Calculated properties

1. C-doped Σ13 (510)[001] symmetric tilt grain boundary in bcc W, 1 solute atom per 0.77 nm²: GGA-PBEsol (remark: the same calculation in r2SCAN missed its lab check) lowest segregation energy, referenced to an interstitial site in bulk W (negative values favour segregation) -3.06 eV